Computed values

Compound, Space group, Case, Functional, Remark, Result
S9SeTa2W3, "R3m, no. 160", "neutral missing S atom (site 7 of 9), 45-atom cell, chemical potentials of the pure elements", HSE, doubtful: it includes the strain energy of another functional's geometry, formation energy 2.60 eV
Pt2RhSc4Zn (10-10) surface, "R-3m, no. 166", film thickness 4.0 Å, HSE, -, density of states within about 0.2 eV of the Fermi level 0.409 states/eV per atom
SrCaH2B5O10Cl, P1, "Si substituting for B (site 5 of 5), 1 in 10", r²SCAN, -, substitution energy 2.79 eV
Al4InN2P3 (11-20) surface, "R3m, no. 160", film thickness 5.5 Å, LDA, -, electron affinity 4.75 eV
InAl4PAs4, Cm, -, optB86b-vdW, doubtful: it includes the strain energy of another functional's geometry, formation energy -0.45 eV per atom
La6In2Al, P31m, "neutral In vacancy, 27-atom cell, from the pure elements", SOGGA, -, formation energy 1.72 eV
H4Na2NiO10Se2, "P-1, no. 2", "Nb incorporated on the Se sublattice, on 1 of 4 sublattice sites", HSE, -, calculated widest gap near the Fermi level 2.602 eV; calculated gap between filled and empty levels 2.602 eV; net spin moment of the cell 3 μB; largest spin moment on one atom 1.760 μB
Ru2Y3Zn (110) surface, "P4/mmm, no. 123", film thickness 9.6 Å, HSE, doubtful, density of states within about 0.2 eV of the Fermi level 0.583 states/eV per atom
Cd2Pd3Pt, "P4/mmm, no. 123", -, GGA-PBEsol, -, volume 15.8 Å³ per atom
Ir2ScZr, "P4/mmm, no. 123", -, GGA-PBEsol, -, calculated band gap 0.00 eV
AgCo3Cu2, "P3m1, no. 156", -, optPBE-vdW, -, density of states within about 0.2 eV of the Fermi level 0.728 states/eV per atom; spin polarisation near the Fermi level -56.32 %; largest spin moment on one atom 1.677 μB
Mg6Ir2Ag, P-3m1, -, HSE, -, density of states within about 0.2 eV of the Fermi level 0.367 states/eV per atom
TlInSe, C2/m, "(100) surface, 21.6 Å film", TM, doubtful: it includes the strain energy of another functional's geometry, surface energy 0.30 J/m²
Sc4Pt2AgZn, R-3m, "(11-20) surface, 9.3 Å film", SevenNet-0 (machine-learned potential), -, surface energy 0.98 J/m²
Mo5Nb4Ti (110) surface, "P4/mmm, no. 123", film thickness 4.5 Å, r²SCAN, -, surface energy 2.67 J/m²
Nb5Cr4Fe, P4/mmm, "(101) surface, 12.0 Å film", r²SCAN+rVV10, -, density of states within about 0.2 eV of the Fermi level 0.816 states/eV per atom; spin polarisation near the Fermi level -22.53 %; largest spin moment on one atom 3.514 μB